First-principles data

Within r²SCAN, Co$_{2}$NiPd (P2$_{1}$/m) is found to have a density of states N(E) averaged over approximately E$_{F}$ ± 0.2 eV of 0.971 states/eV per atom, a spin polarization P close to the Fermi level of -72.92 % and a maximum local spin moment of 2.043 μ_B.